First-principles data

Q: What does r²SCAN give for H_i in ruthenium aluminide (Pm-3m)?
A: The relaxation volume (216-site supercell) is 3.2 Å³, the distance from the defect atom to the nearest Ru atom is 1.67 Å and the Bader charge of the H defect atom is -0.55 e.

Q: What does HSE give for the (H_i–O_i) defect complex in monoclinic hafnium oxide (in its lowest form at each charge) (remark: not checked against measurements)?
A: The relaxation volume (charge -1, Fermi level at the valence band top) is 4.6 Å³, the relaxation volume (charge -1, Fermi level at the conduction band bottom) is 4.6 Å³, the slope of the formation energy with tensile biaxial strain in the (001) plane (charge -1, Fermi level at the valence band top) is -30 meV/% and the slope of the formation energy with tensile strain under uniaxial stress along [100] (charge -1, Fermi level at the valence band top) is -4 meV/%.

Q: What does r²SCAN give for Li_i in zinc blende indium phosphide (F-43m) (in the lowest form on its migration path) (remark: this method missed its lab check)?
A: The relaxation volume (charge +1, Fermi level at the valence band top) is 8.5 Å³ and the relaxation volume (charge +1, Fermi level at the conduction band bottom) is 22.1 Å³.

Q: What does RPBE give for the (Co_W–Va_W) defect complex in alpha-tungsten (in the lowest form on its migration path) (remark: the same calculation in PBEsol missed its lab check)?
A: The relaxation volume is -9.0 Å³.

Q: What does r²SCAN give for Cl on C's site in 3C-SiC (F-43m) (in its lowest form at each charge) (remark: not checked against measurements)?
A: The relaxation volume (charge +3, Fermi level at the valence band top) is 10.9 Å³, the relaxation volume (charge +3, Fermi level at the conduction band bottom) is 9.6 Å³, the slope of the formation energy with tensile biaxial strain in the (001) plane (charge +3, Fermi level at the valence band top) is -209 meV/% and the slope of the formation energy with tensile strain under uniaxial stress along [110] (charge +3, Fermi level at the valence band top) is -111 meV/%.

Q: What does r²SCAN give for the Ru vacancy at the I1 stacking fault on (0001) in ruthenium (P63/mmc)?
A: The relaxation volume (far from the fault) is -4.2 Å³.

Q: What does HSE give for Al_Sc in cubic scandium oxide (in its lowest form at each charge) (remark: not checked against measurements)?
A: The relaxation volume (charge +1, Fermi level at the valence band top) is -6.0 Å³ and the relaxation volume (charge +1, Fermi level at the conduction band bottom) is -4.7 Å³.

Q: What does GGA-PBEsol give for interstitial Al in monoclinic ZrO2 (P21/c) (in the lowest form on its migration path) (remark: not checked against measurements)?
A: The relaxation volume (charge +3, Fermi level at the valence band top) is 5.5 Å³ and the relaxation volume (charge +3, Fermi level at the conduction band bottom) is 8.4 Å³.